1. CaSc2Pd9 (space group R-3m): r²SCAN bulk resistivity times mean free path along the axis where the product is largest 22.2 ×10⁻¹⁶ Ω m²
2. Ag2SiSe3 (space group P21/c): r2SCAN shifted to the HSE06 gap static refractive index n(0) 2.61, optical permittivity ε_opt 6.84, index of refraction at 589 nm 2.95, Δn(λ → ∞) 0.028, birefringence at 589 nm 0.042, direct optical absorption onset E_onset at 1 μm⁻¹ 2.05 eV
3. K3La3CeS8 (space group R-3m): r2SCAN+rVV10 shifted to the HSE06 gap calculated absorption onset energy minus bandgap 0.18 eV, direct optical absorption onset E_onset at 10 μm⁻¹ 2.98 eV, linear absorption coefficient (direct transitions, 589 nm) 0.00 per μm, ideal PCE at 0.5 μm absorber thickness (direct transitions only) 6.2 %
4. Y2ZrCu4Si4 (space group Immm): r²SCAN average volume per atom 16.0 Å^3/atom
5. MgMn3F8 (space group Pm-3m): r2SCAN+U me* 0.50 mₑ
6. ScAl(BO3)2 (space group R-3): GW (G₀W₀@r2SCAN) calculated minimum direct band gap 8.28 eV, quasiparticle weight at the valence band maximum 0.80, Z factor at the conduction band edge 0.80
7. Ac3Cu2CmO8 (space group P4mm): r2SCAN+U electronic density of states at the Fermi level N(EF) 0.20 per eV per atom
8. AgCu2F6 (space group C2/m): r2SCAN+U 4d-projected electron count per Ag site in the occupied bands 9.3, occupied Ag 4d band center relative to the valence band maximum -2.08 eV, 3d-projected electron count per Cu site in the occupied bands 9.1, occupied Cu 3d band center relative to the valence band maximum -2.96 eV, 2p-projected electron count per F site in the occupied bands 5.7, occupied F 2p band center relative to the valence band maximum -3.26 eV
9. HfNbSn (space group I4/mmm): r²SCAN unscreened Drude ħω_p 3.76 eV, smallest principal value of unscreened ħω_p 3.59 eV, lowest plasmon energy ħω_pl 18.03 eV, opaque-surface solar absorptance α_sol 44 %, luminous transmittance of a 10 nm thick film 22 %, hyperbolic bandwidth 0.00 eV
10. FeBO3 (space group P63/mmc): r2SCAN+U average QTAIM atomic volume of Fe 7.8 Å3, average QTAIM atomic volume of B 1.6 Å3, average QTAIM atomic volume of O 15.7 Å3
11. MgZnAl (space group Imma): r²SCAN hyperbolic bandwidth 0.00 eV, interband ε2 averaged over 800–2500 nm 77
12. CuInCr4S8 (space group F-43m): r²SCAN EFG Vzz (Cu) 0.37 ×10²¹ V/m², ηQ(Cu) 0.00, Cu NQCC (absolute value) 1.97 MHz, highest pure quadrupole resonance frequency of copper 0.983 MHz, EFG Vzz (In) 0.44 ×10²¹ V/m², ηQ(In) 0.00